Simulation summary

cubic IrRhP [F-43m] by r²SCAN -> wavelength (dip in reflectance) 660 nm, reflectance (dip in reflectance) 44 %
SrFe2O4 [P21/m] by r2SCAN+U shifted to the HSE06 gap -> onset of direct absorption at 1 per μm 3.44 eV, calculated onset above band gap 0.52 eV, onset of direct absorption at 10 per μm 3.75 eV, direct absorption at 589 nm 0.00 per μm, efficiency of an ideal solar cell 0.5 μm thick by direct absorption 2.2 %
monoclinic PaLa2Rb2Se6 [C2/m] by r2SCAN+rVV10 -> net moment 0.1 μB/atom
orthorhombic SnAlPt4Sc2 [Amm2] by r²SCAN -> mean Bader basin volume (Sc) 10.3 Å³, mean Bader basin volume (Pt) 24.0 Å³, mean Bader basin volume (Al) 6.6 Å³, mean Bader basin volume (Sn) 17.1 Å³
monoclinic Sn2AuPdLa [P21/m] by r²SCAN -> reflectance (450 nm) 46 %, reflectance (550 nm) 56 %, reflectance (633 nm) 55 %, reflectance (650 nm) 55 %
tetragonal Cu2La2SrO6 [I4/mmm] by r2SCAN+U -> quadrupole coupling size (La) 94.1 MHz, highest NQR line (La) 20.2 MHz, field gradient Vzz (Cu) -9.40 ×10²¹ V/m², field gradient's asymmetry (Cu) 0.00, quadrupole coupling size (Cu) 50.0 MHz, highest NQR line (Cu) 25.0 MHz
monoclinic AlCoSi [P21/m] by r²SCAN -> interband ε2 (3 eV) 13, interband ε2 (5 eV) 12
monoclinic CuClF10 [P21/c] by r2SCAN+rVV10 -> mean Bader charge (Cu) 1.56 e, mean Bader charge (Cl) 2.67 e, mean Bader charge (F) -0.42 e
monoclinic NiZrHfP [P21/m] by r²SCAN -> states at the Fermi level 0.46 per eV per atom
monoclinic BiTi8Sb2 [C2/m] by r²SCAN -> elastic constant (C46) -0.2 GPa
monoclinic VZnF5 [P21/c] by HSE06 -> calculated least direct gap 3.61 eV
tetragonal Zn2GeSiN4 [I-4] by r2SCAN shifted to the HSE06 gap -> onset of direct absorption at 1 per μm 4.10 eV, calculated onset above band gap 0.09 eV, onset of direct absorption at 10 per μm 5.07 eV, direct absorption at 589 nm 0.00 per μm, efficiency of an ideal solar cell 0.5 μm thick by direct absorption 0.0 %
orthorhombic Ag6Pd6Ca [Immm] by r²SCAN -> electrons per atom (filled shells, Pd 4d) 9.5, band centre from the Fermi level (filled shells, Pd 4d) -2.39 eV, electrons per atom (filled shells, Ag 4d) 9.9, band centre from the Fermi level (filled shells, Ag 4d) -4.45 eV
monoclinic NaFr2AsO4 [P21/m] by r²SCAN -> mean electron mass 0.34 m_e
tetragonal Cr2Ba2KF11 [I4/mmm] by r2SCAN+U -> field gradient Vzz (K) -0.90 ×10²¹ V/m², field gradient's asymmetry (K) 0.00, quadrupole coupling size (K) 1.32 MHz, highest NQR line (K) 0.659 MHz, field gradient Vzz (Ba) -3.54 ×10²¹ V/m², field gradient's asymmetry (Ba) 0.00
Sr3TaAs3O [Pnma] by r2SCAN+rVV10 -> distance to the next valence band 0.00 eV
orthorhombic PdRb2I3Br [Amm2] by r2SCAN+SOC -> r2SCAN gap with the coupling 1.03 eV
PbGaBrCl2 [P21/m] by r2SCAN shifted to the HSE06 gap+SOC -> onset of direct absorption at 1 per μm 3.42 eV, calculated onset above band gap 0.31 eV, onset of direct absorption at 10 per μm 3.94 eV, direct absorption at 589 nm 0.00 per μm, efficiency of an ideal solar cell 0.5 μm thick by direct absorption 2.0 %
tetragonal Sn2Ag2Y [I4/mmm] by r²SCAN -> permittivity at 633 nm (ε1) -1.3, permittivity at 633 nm (ε2) 18
rhombohedral Pt3PdSe8 [R-3m] by HSE06 -> calculated band gap 0.1 eV
Ca5Pd2Bi [I4/mcm] by r²SCAN -> electrons per atom (filled shells, Pd 4d) 9.7, band centre from the Fermi level (filled shells, Pd 4d) -2.97 eV, electrons per atom (filled shells, Bi 6s) 1.9, band centre from the Fermi level (filled shells, Bi 6s) -11.03 eV, electrons per atom (filled shells, Bi 6p) 4.9, band centre from the Fermi level (filled shells, Bi 6p) -2.52 eV
RhZnGa [C2/m] by r²SCAN -> electrons per atom (filled shells, Rh 4d) 8.6, band centre from the Fermi level (filled shells, Rh 4d) -2.63 eV, electrons per atom (filled shells, Zn 3d) 10, band centre from the Fermi level (filled shells, Zn 3d) -7.57 eV, electrons per atom (filled shells, Ga 4s) 1.1, band centre from the Fermi level (filled shells, Ga 4s) -7.07 eV
Ba3La7Cr7Ti3O30 [P1] by r2SCAN+U -> elastic constant (C45) -0.8 GPa, elastic constant (C46) -2.1 GPa, elastic constant (C56) -0.8 GPa
CaNi2Sb2 [I4/mmm] by r²SCAN -> wavelength (dip in reflectance) 460 nm, reflectance (dip in reflectance) 34 %